Simulation summary

Li6Zn5O8 (lithium zinc oxide) (P1)
functional: r2SCAN
average volume per atom: 10 Å3/atom

BeV2O6 (P-1)
functional: r2SCAN
average volume per atom: 22 Å3/atom